Simulation summary

With HSE06 hybrid DFT, we obtain for Ti₃ZnC₂ MAX phase an atomic volume of 12.5 Å³ per atom.